Simulation summary

wurtzite AlN with Sc on 27.1% of the cation sites, stress-free, one quasi-random Al35Sc13N48 cell by HSE06 (remark: the same calculation in r2SCAN+rVV10 missed its lab check) → kt^2 16.7 %
GaF3(01-12) slab at its fivefold-coordinated site, reaction Ga* + 3 F* + Hacac(g) → Ga vacancy + GaF2(acac)(g) + HF(g) at a top Ga atom (originally bonded to 5 F), 2.01 nm² supercell by r2SCAN+rVV10 (remark: this method missed its lab check on which materials etch) → overall reaction energy per atom removed 3.66 eV
bare Ru(0001) slab, reaction C6H6N* + H2 → aniline + H* at a full inhibitor layer of aniline (bound by aniline → C6H6N* + ½ H2; 1.9 per nm²), lateral cell area 1.57 nm², under 10 Pa of gas by transition-state theory on rev-vdW-DF2//r2SCAN+rVV10 (remark: r2SCAN+rVV10 missed its lab check on layers' densities and losses; the loss may only thin the layer) → log10(r_net / s⁻¹) per site at 150 °C, competing reactions neglected -11.6, log10(r_net / s⁻¹) per site at 250 °C, competing reactions neglected -7.8, log10(r_net / s⁻¹) per site at 350 °C, competing reactions neglected -5.2, log10(r_net / s⁻¹) per site at 450 °C, competing reactions neglected -3.3
InGaZnO4 (space group P2/m), Al on Ga's site next to a vacancy of Zn, Ga and Zn ordered in rows, charge -2, C1 symmetry, atom: the defect's Al, with 5 O as neighbours by r2SCAN → largest eigenvalue of the on-site force-constant matrix (all other atoms held fixed) 28.5 eV/Å², middle eigenvalue of the on-site force-constant matrix with all other atoms held fixed 23.5 eV/Å², smallest eigenvalue of the on-site force-constant matrix with all other atoms held fixed 12.1 eV/Å²
elementary step IrCl* → Ir* + Cl* on Ir(111) in the presence of 9.7 preadsorbed O* per nm², supercell area of 1.03 nm² by optB88-vdW//rev-vdW-DF2 (remark: the same calculation in rev-vdW-DF2 missed its lab check on clean surfaces' barriers; the layer rearranges into a higher form than its reference, and a lower one may exist; the barrier may be too high, as the path starts above the reactants' lowest state; the saddle has no imaginary mode on a rigid slab; the search may have missed a lower arrangement of the layer) → Ea from the adsorbed reactant 2.27 eV, reverse activation barrier from the separately adsorbed products 1.59 eV
amorphous In-Ga-Zn oxide (In:Ga:Zn = 5:1:3), In atom (neighbours O at 2.07, 2.10, 2.15, 2.15 and 2.23 Å; nearest metal Zn at 2.94 Å; 2.32 Å from the defect) at an O vacancy (charge +2; the missing O was bonded to 3 In and 1 Ga; nearest metals In at 2.3 Å, In at 2.3 Å, Ga at 2.5 Å, In at 2.6 Å and In at 3.4 Å) by r2SCAN (remark: not checked against measurements; a learned potential made the glass; without the cell's charged background, about 0.2 eV higher per unit of positive charge; with the core hole its sign may differ) → initial-state In 1s core-level binding energy shift relative to the In average in the defect-free film 0.32 eV, initial-state ΔBE(In 1s) vs. the same atom without the defect 0.39 eV
free-standing brookite TiO2 nanosheet with (010) faces and 7 cation layers, hkl relative to a 9.2 Å × 5.4 Å × 5.1 Å cell, unpassivated by r2SCAN+rVV10 (remark: not checked against measurements; these methods wrongly put other TiO2 phases below rutile) → total energy minus that of the bulk rutile (P42/mnm) phase 252.8 meV per cation, relative energy of the corresponding bulk phase (bulk rutile, P42/mnm, taken as zero) -15.8 meV per cation
amorphous In-Zn oxide (In:Zn = 5:1), In atom (bonded to 5 O at 2.07 to 2.28 Å), defect-free, quenched sample 2 by LAK on r2SCAN geometries (remark: such values missed their lab check, which had only other elements; a learned potential made the glass) → ¹¹⁵In NMR quadrupolar coupling parameter C_Q 87 MHz
amorphous Si3N4 substrate covered with NH2 at 4.3 per nm² and NH at 4.3 per nm², etch step (*N)3Si(NH2) + HF(g) → (*N)2SiF(NH2) + *NH (HF breaking the Si-N back bond, with a neighbouring group of the surface as the proton's relay), surface Si with pre-reaction bonds to N of 1.72, 1.75, 1.77 and 1.77 Å, of which the 1.77 Å one breaks, lateral cell area 1.16 nm² by r2SCAN+rVV10 (remark: its edge-sharing tetrahedra may be unusually reactive; one patch of a glass that a learned potential made; one site of one small amorphous model; the surface is metastable, as it has a lower form) → bond length d_Si–F in the product for the bond formed in the reaction 1.60 Å, length of the new N-H bond in the product (shorter of two) 1.01 Å, length of the new N-H bond in the product (longer of two) 1.02 Å
La-substituted wurtzite AlN (33.3% cation-site substitution), fully relaxed, single Al32La16N48 SQS, single domain by PBEsol (remark: not checked against measurements) → C11 188 GPa, C12 107 GPa, C13 100 GPa, C33 225 GPa, C44 40 GPa
the gas-phase ion-pair formation e⁻ + iPr-amd → CH3CHNC(CH3)NCH(CH3)2⁺ + CH3⁻ + e⁻, parent molecule: the neutral radical of the N,N'-diisopropylacetamidinato ligand by r2SCAN-D4//ωB97X-D3(BJ) (remark: not checked against measurements) → 0 K thermochemical limit for the reaction 8.84 eV
the reaction AlH2(N(CH3)3)* → AlH(N(CH3)3)* + H* on Al-terminated θ-CuAl2(001) by r2SCAN+rVV10//rev-vdW-DF2 (remark: the same calculation in rev-vdW-DF2 missed its lab check; the surface itself rearranges) → Ea from the adsorbed reactant 0.51 eV
the fcc Rh(111) / L12 Al3Sc(111) junction, listed from the bottom up, matched at 13:3 surface cells, strained by up to 1.7%, each crystal's close-packed rows turned from the last one's by 16° by LAK + Landauer transport (remark: the same calculation in r2SCAN missed its lab check on sharp joins of pure metals; an idealized interface) → Sharvin-corrected specific resistance 1.30 fΩ m², electron reflection coefficient R (mean), bottom Rh side incidence 81.4 %, mean electron reflection probability for incidence from the upper Al3Sc 25.1 %, Landauer conductance per unit area 0.4106 ×10¹⁵ S/m²
Si(111) covered by 1 ML Cl (one per top Si atom), etch step (*Si)2SiCl2 + F(g) → (*Si)SiCl2F + *Si• (F• breaking the Si-Si back bond; once the site has reacted with 1 Cl2), 1.15 nm² supercell by HSE06-D3(BJ)//r2SCAN+rVV10 (remark: not checked against measurements; an adsorbed atom starts beneath the surface; includes the strain of a crowded layer) → adsorption energy before reaction (negative if bound) -0.25 eV
the second intermediate in the aqueous cleavage of the Si-N bond of Si(NHSiH3)(NH2)2-NH2 (a cluster model of silicon nitride) by F⁻, 3 further explicit waters, etchant at 1 mol/L, associative path; at this point: adduct by B3LYP-D4/C-PCM → length of the Si–N bond to the leaving group 1.990 Å, new Si–F bond length 1.740 Å, angle between the newly formed bond and the leaving-group bond 179 deg
AuNa2Sn3 (space group P63/mmc, No. 194), relaxed using the r2SCAN functional by PBEsol + Boltzmann transport with a constant mean free path (remark: the same calculation in r2SCAN missed its lab check; the mean Hall coefficient's sign depends on the scattering that is assumed) → ordinary RH at 295 K (H ∥ a, low-field limit, negative if electron-like) -30.6 ×10⁻¹⁰ m³/C, low-field ordinary Hall coefficient RH at 295 K for B ∥ c 5.92 ×10⁻¹⁰ m³/C, ordinary ⟨RH⟩ (295 K, B → 0, orientation average) -18.4 ×10⁻¹⁰ m³/C
clean TiN (100) facet, bis(ethylcyclopentadienyl)ruthenium adsorbed on a full inhibitor layer of trichloro(propyl)silane (bound by Si(nPr)Cl3 → SiC3H7Cl2* + Cl*; 1.7 per nm²), lateral cell area 1.78 nm², under 10 Pa of gas by transition-state theory on r2SCAN+rVV10 (remark: not checked against measurements; with estimated vibrations) → log10 of the equilibrium fractional coverage of the molecular (non-dissociated) precursor state at 250 °C, ignoring its reactions -6.7
GaN (P63mc) at a doping level of 1.2×10²¹ cm⁻³ (2.78% substitution of Ga by Mg), periodically repeated neutral dopants, lattice constants fixed at the undoped r2SCAN values, no SOC by HSE06 on r2SCAN geometries (remark: this method missed its lab check) → computed Eg(charged) − Eg(neutral) for the undoped host with as many holes in jellium -0.039 eV, blue shift of the absorption edge of the undoped host at the same hole concentration in jellium 0.274 eV, m*h,opt of the undoped host at matched carrier density with jellium compensation 1.27 mₑ, unscreened plasma energy of the undoped host at the same hole concentration with a jellium background 1.15 eV
Ru(EtCp)2 adsorbed on Si0.5Ge0.5(100), with OH on each dimer's Si and H on its Ge, on alternate sides of the row, coverage 0.82 per nm², intact by r2SCAN+rVV10 (remark: not checked against measurements; one random arrangement of the alloy) → electronic adsorption energy ΔE_ads, exothermic negative -0.97 eV
the gas-phase reaction ZnBr2 + H2O → ZnBr(OH) + HBr by transition-state theory on PBE0-D3(BJ)//ωB97M-V (remark: not checked against measurements; the saddle lies below the separated products; the barrier from the reactants' complex may be much higher) → log10 of the pseudo-first-order rate constant in s⁻¹ at 100 Pa of co-reactant and 200 °C -4.2, log10 of the pseudo-first-order rate constant in s⁻¹ at 100 Pa of co-reactant and 300 °C -2.3, log10 of the pseudo-first-order rate constant in s⁻¹ at 100 Pa of co-reactant and 400 °C -1.3
bare Mo(110), reaction RuCpEt(CO)2 → Ru(C5H5)Et(CO)* + CO* (RuCpEt(CO)2 = dicarbonyl(cyclopentadienyl)(ethyl)ruthenium), 1.12 nm² cell by optB88-vdW//r2SCAN+rVV10 (remark: not checked against measurements) → energy change of reaction from isolated reactants to adsorbed products -3.99 eV
diamond-cubic Ge (space group Fd-3m, No. 227), Cu_Ge, lowest-energy configuration for each charge state by DD-r2SCAN (remark: the spin is unsure) → transition level ε(-/2-) measured from the VBM 0.35 eV, d(ET − EV)/dp, -1/-2 level 15 meV/GPa, pressure derivative of the (-1/-2) level depth below the conduction-band minimum 34 meV/GPa [observed: Ge (Fd-3m): defect level above the valence band 0.33 eV (for Cu, second acceptor level, Cu2-)]
Al2O3 layer on the (0001) surface of Al0.25Ga0.75N, N atom (bonded to 3 Ga at 1.87 to 1.98 Å and 1 Al at 1.94 Å; 3.2 Å from the defect's centre; 6.1 Å into the Al0.25Ga0.75N from the interface at the N face (000-1) of Al0.25Ga0.75N) at an N vacancy (charge +3; 6.1 Å into the Al0.25Ga0.75N from the interface at the N face (000-1) of Al0.25Ga0.75N) in a stack by r2SCAN ΔSCF on HSE06 geometries (remark: atoms' shifts narrowly missed their lab check; one small model of the interface; the glass has partly ordered) → N 1s binding energy shift referenced to the average in the interior of defect-free Al0.25Ga0.75N 1.34 eV
α-Al2O3 (space group R-3c, No. 167), C_i by G₀W₀@r2SCAN + r2SCAN relaxation energies (remark: a lower state may be missing; an unsure finite-size correction; the host's gap may be too narrow; not converged with the cell's size; not checked against measurements) → transition level ε(4+/2+) measured from the VBM 3.86 eV
amorphous SiO2 with 4.1 OH per nm², reaction O-H* + Ru(EtCp)2 → O-Ru(EtCp)* + EtCpH (Ru(EtCp)2 = bis(ethylcyclopentadienyl)ruthenium) at a full inhibitor layer of benzotriazole (bound by benzotriazole + OH* → C6H4N3* + H2O; 2.1 per nm²), 1.45 nm² cell, gas at 10 Pa by transition-state theory on HSE06-D3(BJ)//r2SCAN+rVV10 (remark: not checked against measurements; an unconfirmed saddle; one patch of a glass that a learned potential made; the separated products may be too high; the slab has a lower form; with estimated vibrations) → log10(r_net / s⁻¹) per site at 150 °C, competing reactions neglected -23.4, log10(r_net / s⁻¹) per site at 250 °C, competing reactions neglected -19.6, log10(r_net / s⁻¹) per site at 350 °C, competing reactions neglected -16.9
hydroxylated MgO(111), with 13.1 bridging OH per nm², after replacing 13.1 OH per nm² by Cl, 0.92 nm² cell by r2SCAN+rVV10 (remark: a rebuilt layer, which a real surface needn't reach) → shift of the vacuum level from the unmodified surface, relative to the potential deep in the slab 3.83 eV
amorphous In-Ga-Zn oxide (In:Ga:Zn = 3:1:2), O atom (bonded to 1 In, 1 Ga and 1 Zn at 1.82 to 2.05 Å), defect-free, quenched sample 5 by r2SCAN (remark: such values missed their lab check; a learned potential made the glass) → ¹⁷O quadrupole coupling constant (C_Q) 5.50 MHz, EFG tensor asymmetry 0.47
fcc Cu Σ11 (113)[1-10] symmetric tilt grain boundary containing Sc solute, substitutional at the most compressed Cu site, one solute per 0.85 nm² by r2SCAN (remark: this method missed its lab check) → solute segregation energy, referenced to a substitutional site in bulk Cu (negative values favour segregation) 0.03 eV
surface reaction AlFI2_ads → AlI2_ads + F_ads on NiAl(110), Al/Ni termination by optB88-vdW//rev-vdW-DF2 (remark: this method puts whole depositions too far uphill; a bond is so stretched that an adsorbate may be little more than its pieces) → ΔE_rxn (species adsorbed separately) 0.70 eV
gas-phase dissociative ionization e⁻ + Ta(OEt) → Ta⁺ + OEt + 2 e⁻ by r2SCAN-D4//ωB97X-D3(BJ) (remark: not checked against measurements; an atom's spin-orbit lowering may be too small; a structure keeps a stray imaginary mode) → 0 K thermochemical limit for the reaction 11.54 eV
a-In–Ga–Zn–O with cation ratio In:Ga:Zn = 2:1:3, metal with the most spin at an O vacancy (charge +1) by HSE06 on r2SCAN geometries (remark: not checked against measurements; a learned potential made the glass; this method's Ga and In couplings were 30 to 70% too small in two measured radicals; the isotropic part lacks core polarization; such forms are almost never the stable ones; some sites may ionize in a larger cell; some sites aren't minima in HSE06) → isotropic ¹¹⁵In hyperfine coupling (mean over 10 sites where that is In) 3615 MHz, ¹¹⁵In isotropic hyperfine parameter a_iso (lower end of the range over 10 sites where that metal is In) 2306 MHz, Fermi-contact term of the ¹¹⁵In hyperfine interaction (highest value among 10 sites where that atom is In) 5116 MHz, scatter (1σ) of the isotropic ¹¹⁵In hyperfine coupling (over 10 sites where that is In) 916 MHz
gas-phase dissociation Al(iBu)2⁺ → Al(iBu) + iBu⁺ (rearranged) by ωB97M-V//ωB97X-D3(BJ) (remark: not checked against measurements) → D(0 K) 2.63 eV